DFT results

According to r²SCAN+rVV10, a free-standing (001) slab of monoclinic (P21/c) Hf0.5Zr0.5O2 with 6 cation layers (ordering: alternating Hf/Zr planes, cell: 1×2, adsorbates: none) (remark: not checked against measurements) has a specific surface energy (mean of both faces) of 1.84 J/m2, an energy above the bulk monoclinic (P21/c) polymorph of 511.1 meV per cation, a parent bulk phase energy with the monoclinic (P21/c) bulk set to zero of 0.4 meV per cation and a magnitude of the vacuum-level step across the film of 0.01 eV.

According to PBEsol on r²SCAN+rVV10 geometries, a freestanding (110)-oriented ZrO2 thin film 6 cation layers thick, cut from the ferroelectric orthorhombic Pca2_1 phase (polar axis ∥ c, adsorbate-free) (remark: not checked against measurements) has a specific surface energy (mean of both faces) of 1.51 J/m2, an energy above the bulk monoclinic (P21/c) polymorph of 635.9 meV per cation, a parent bulk phase energy with the monoclinic (P21/c) bulk set to zero of 52.3 meV per cation and a magnitude of the vacuum-level step across the film of 0.00 eV.

According to one-shot HSE06 on r²SCAN+rVV10 orbitals and geometries, a freestanding (001)-oriented HfO2 thin film 6 cation layers thick, cut from the ferroelectric orthorhombic Pca2_1 phase (polar axis c, in-plane lattice relaxed, with areas as cut, with 1 × (OH⁻ added on the positive face and H⁺ added on the negative face) per 26 Å² cell) (remark: not checked against measurements) has a specific surface energy (mean of both faces, relative to the crystal and free H2O at 0 K) of 1.24 J/m2, an energy above the monoclinic bulk (space group P21/c), with H2O referenced to the free molecule at 0 K of 409.6 meV per cation and a parent bulk phase energy with the monoclinic (P21/c) bulk set to zero of 71.9 meV per cation.